* gaseous FeI2(CO)⁺, quartet, rearranged, cation of: carbonyldiiodoiron: ωB97X-D3(BJ) minimum interatomic separation between Fe and I 2.478 Å, Fe–C interatomic distance 2.102 Å